Calculated properties

Calculations on an Ag-for-Hf substitution in ordered Hf0.5Zr0.5O2 (Pc) (total spin moment of 2 μB in the +1 charge state and 1 μB in the 0 charge state, with a metastable structure in the 0 charge state) with HSE06 (remark: the same atoms are lower as another defect; such energies were too low in their lab check) yield a vertical transition energy for radiative electron capture, initial charge state +1 of 3.79 eV.
Calculations on the decomposition of Si2H6* to SiH3SiH2* + H* over silicon-terminated Mo3Si(110) with preadsorbed fluorine (17.7 atoms/nm²) (slab cell with a surface area of 1.35 nm²) with r²SCAN+rVV10//rev-vdW-DF2 (remark: not checked against measurements; the surface itself rearranges; it may split as it lands; the layer rearranges into a higher form than its reference, and a lower one may exist; an adsorbed state may be short-lived) yield a reaction energy with each species adsorbed separately of 1.80 eV.
Calculations on an O atom (bonded to 1 H at 0.99 Å and 2 Al at 1.79 to 1.86 Å; bonded to the added H; 0.4 Å into the amorphous In3GaZn2O8 from the interface) at C on O's site with added H (charge +7; 0.6 Å into the amorphous In3GaZn2O8 from the interface) in a stack of amorphous Al2O3/amorphous In3GaZn2O8 heterostructure with HSE06 (remark: one small model of the interface; includes a wider rearrangement of the stack; an unsure alignment; atoms move off their sites) yield an IAO-derived net atomic charge q(O) in the ground state of -0.79 e.
With LAK on r²SCAN geometries, we obtain for an O atom (bonded to 1 In and 2 Ga; 3.11 Å from the defect) at an O vacancy (charge +2; the missing O was bonded to 2 In, 1 Ga and 1 Zn; nearest metals In at 2.3 Å, In at 2.6 Å, Zn at 2.7 Å, Ga at 2.7 Å and In at 3.4 Å) in amorphous 2:3:1 indium-gallium-zinc oxide (remark: such values missed their lab check; a learned potential made the glass) a NQCC C_Q for ¹⁷O of 4.55 MHz.
Calculations on Pca2₁ HfO2 with Sc on 3.12% and P on 3.12% of the cation sites (zero external stress, one special quasi-random Hf30ScPO64 cell, domain-wall-free switching with interchange of the spacer and polar layers) with r²SCAN+rVV10 (remark: this method missed its lab check; another path to the same state is lower; real films switch at far lower fields) yield a homogeneous-switching coercive field from the path's steepest slope, forward of 17.1 MV/cm and an Ec (intrinsic, max. path slope, backward) of 18.8 MV/cm.
Calculations on an ordered monolayer of the amine C8H19N (R-NH2 → RNH2*, R = octyl) on bare wurtzite ZnO(10-10) (2.98 molecules per nm², 1 per cell) with rev-vdW-DF2 (remark: not checked against measurements) yield a SAM formation energy per molecule vs the unfunctionalized surface and gas-phase precursor (negative if exothermic) of -2.07 eV and a ΔE_rxn per unit area (vs uncoated surface + gas, negative if exothermic) of -6.2 eV/nm².
Calculations on Y on Zr's site next to interstitial H in monoclinic ZrO2 (P21/c) (charge -1, spin 1/2, about C1 symmetry, nucleus: Y with 7 O at 2.16 to 2.36 Å, part of the defect, 4.25 Å from the atom with the most spin) with HSE06 (remark: this charge is never the stable one) yield an atomic spin population (Voronoi partitioning) of 0.000 electrons.
Calculations on 1L AlGaSe3 (α-In2Se3 prototype, bottom→top Se-Al-Se-Ga-Se) (polar form taken as the one with the 4-coordinated metal below, here a different polar stacking, AbBaC, on its own optimized lattice) with r²SCAN+rVV10 (remark: not checked against measurements) yield an energy relative to the polar phase of -5.15 meV per 5-atom cell.